SrZnAs2O7 (P21/c); r²SCAN; V/N 13.8 Å³ per atom
Ba2V3O9 (P21), calculated at 300 K; r2SCAN+U; lattice thermal conductivity κL 0.86 W/mK; κ_lat without phonon-isotope scattering 0.86 W/mK; lattice contribution to the thermal conductivity with 100 nm grains 0.80 W/mK; phonon thermal diffusivity Dph 0.41 mm²/s; volumetric heat capacity at constant volume 2.09 MJ/(m³ K); mode-heat-capacity-weighted average anharmonic linewidth as a percentage of frequency 5.2